First-principles data

formula, space group, system, theory, m_e* [m_0]
SnZn3O4, "Imm2, orthorhombic", -, r²SCAN, 0.49
BaSrHf2O6, Pmm2, "+3% biaxial strain in the (100) plane, other dimensions held", r²SCAN, 0.59